Simulation summary

Task: estimate the PBE+D3(BJ) result for a nanosheet of NbSSe (space group R3m, No. 160) (3 ML) (remark: doubtful).
Answer: WF 5.6 eV

Task: estimate the DFT (PBE) result for the (001) facet of CoNiGeSi (space group P21, No. 4) (film 4.6 angstroms in thickness).
Answer: WF 4.5 eV

Q: What does DFT-LDA give for the (0001) facet of hcp Pb (space group P63/mmc, No. 194) (film 17.5 angstroms in thickness)?
A: The WF is 4.1 eV.
When Pb (phase not stated) is measured, the work function is 4.25 eV (measured in UHV).

Q: What does r2SCAN meta-GGA give for the (110) facet of NaCl-type LaAs (film 11.0 angstroms in thickness)?
A: The WF is 3.3 eV.

Q: What does DFT (PBEsol) give for the (010) facet of NbWGe2Si2 (space group Cm, No. 8) (film 8.2 angstroms in thickness)?
A: The WF is 4.7 eV.

Task: estimate the r2SCAN meta-GGA result for the (001) facet of calcium indium nitride Ca2InN (space group Cmcm, No. 63) (film 5.0 angstroms in thickness).
Answer: WF 2.9 eV

Q: What does r2SCAN+rVV10 give for the (010) surface of TiSi (space group Cmmm) (8.3 Å film)?
A: The WF is 3.6 eV.

Task: estimate the SCAN result for the (10-10) surface of ZrTa2C3 (space group P-3m1) (11.0 Å film).
Answer: WF 4.5 eV

Q: What does PBE+D3(BJ) give for a nanosheet of HfSeTe (space group P3m1, No. 156) (2 ML) (remark: doubtful)?
A: The WF is 4.9 eV.

Task: estimate the DFT-LDA result for the (11-20) facet of Au2Ag intermetallic (space group P-3m1, No. 164) (film 7.2 angstroms in thickness).
Answer: WF 5.1 eV

Task: estimate the PBE+D2 result for a nanosheet of GeSb2Se4 (biaxially strained in-plane by +2.4%).
Answer: WF 5.7 eV

Task: estimate the DFT (PBE) result for the (100) facet of cobalt nickel silicide Co2NiSi6 (space group I4/mmm, No. 139) (film 5.7 angstroms in thickness).
Answer: WF 4.9 eV

Task: estimate the DFT-LDA result for the (110) facet of C1b NiMnSb (film 8.2 angstroms in thickness).
Answer: WF 4.4 eV

Task: estimate the DFT (PBEsol) result for the (100) facet of tantalum molybdenum carbide Ta5MoC6 (space group C2/m, No. 12) (film 9.4 angstroms in thickness).
Answer: WF 4.3 eV

Task: estimate the DFT (PBE) result for the (100) facet of PbSnSTe (space group Pmmn, No. 59) (film 6.5 angstroms in thickness).
Answer: WF 4.0 eV

Task: estimate the r2SCAN meta-GGA result for the (001) surface of RuCo5 (space group P2/m) (18.6 Å film).
Answer: WF 5.1 eV

Q: What does DFT (PBEsol) give for a neutral Cd-site vacancy in a sheet of Cd2SbPS6 (periodic cell with 30 atoms) (remark: doubtful)?
A: The WF is 6.3 eV.

Q: What does DFT (PBE) give for a nanosheet of C?
A: The WF is 4.2 eV.

Q: What does r2SCAN+rVV10 give for a substitutional Si impurity at the Sb site (site 2 of 2) in a sheet of GeSb2Te4 (with 25% silicon) (remark: doubtful)?
A: The WF is 4.7 eV.

Task: estimate the DFT-LDA result for the (001) facet of titanium molybdenum silicide Ti2MoSi6 (space group C222, No. 21) (film 6.5 angstroms in thickness).
Answer: WF 4.0 eV

Task: estimate the revPBE result for the (010) facet of CoFe intermetallic (space group Cmme, No. 67) (film 6.0 angstroms in thickness).
Answer: WF 4.5 eV

Task: estimate the revTPSS result for a neutral Te-site vacancy (next to 3 Sc) in a sheet of BiSc3Se2Te3S (periodic cell with 20 atoms) (remark: doubtful).
Answer: WF 4.6 eV

Task: estimate the DFT (PBEsol) result for the (001) surface of Ru2Rh (space group C2/m) (6.1 Å film).
Answer: WF 5.0 eV

Q: What does revPBE give for the (100) surface of AgCuIn4 (space group I422) (13.5 Å film)?
A: The WF is 3.7 eV.